{"formula": "PON", "sg": "I212121", "xc": "r2SCAN+rVV10", "net magnetic moment μ [μ_B/atom]": 0.0}
{"formula": "BaCaAs2O7", "sg": "C2", "xc": "r2SCAN+rVV10", "net magnetic moment μ [μ_B/atom]": 0.0}